DFT results

formula & space group & case & functional & remark & result \\
\hline
KMgCuS$_{2}$ & P2/c & under 1.5 GPa & HSE06 & without LO-TO splitting & highest zone-center phonon frequency 417 cm⁻¹ \\
WV$_{3}$N$_{4}$ & Pmm2 & - & r²SCAN & - & density of states within about 0.2 eV of the Fermi level 0.312 states/eV per atom \\